Simulation summary

The band of the free N-H stretch of hydrogen-bonded NH2 bonded to Mo (one mode per cell) at the reacting site after the step O-MoOCl3* + NH3 → O-MoOCl2(NH2)* + HCl (earlier: MoOCl4 binds at O-H and loses Cl as HCl) on hydroxylated α-cristobalite SiO2(101) (single silanols, 4.9 OH/nm²) (in-plane cell area of 1.6 nm²) was studied in r²SCAN+rVV10 (remark: the product may have lower forms), where its average length of the stretching bonds equals 1.015 Å and its bond-parallel Cartesian force constant k_∥ between the two bonded atoms equals 41.6 eV/Å².